Sn_Ga near the a-Al2O3/a-InGa3Zn2O8 interface, at a depth of 0.7 Å in amorphous InGa3Zn2O8 from interface 1 by HISS (remark: one site in one model; shallow levels aren't counted; includes a wider rearrangement of the stack) => stable charge state at the VBM of amorphous InGa3Zn2O8 1 e, stable charge q with the Fermi energy at the amorphous InGa3Zn2O8 conduction-band edge -1 e
an O vacancy with added N near the interface of amorphous HfO2 on amorphous InGa3Zn2O8, 0.1 Å into the amorphous HfO2 from interface 2 by HSE06 (remark: one site in one model; shallow levels aren't counted; includes a wider rearrangement of the stack; its depth differs with its charge) => stable charge state at the VBM of amorphous InGa3Zn2O8 4 e, stable charge q with the Fermi energy at the amorphous InGa3Zn2O8 conduction-band edge -1 e